{"formula": "FeGeMn(010) surface", "sg": "No. 59", "case": "3.8 Å film", "xc": "r2SCAN meta-GGA", "E_surf [J m-2]": 1.63}
{"formula": "ordered Ta0.5Nb0.5C(100) surface", "sg": "No. 129", "case": "4.7 Å film", "xc": "MACE-MPA-0 (machine-learned potential)", "E_surf [J m-2]": 2.79}
{"formula": "Ge2LaNiRu(100) surface", "sg": "No. 119", "case": "6.1 Å film", "xc": "DFT (PBEsol)", "E_surf [J m-2]": 1.64}
{"formula": "CaMg5Sn6(010) surface", "sg": "No. 12", "case": "14.3 Å film", "xc": "MACE-MPA-0 (machine-learned potential)", "remark": "doubtful", "E_surf [J m-2]": 0.50}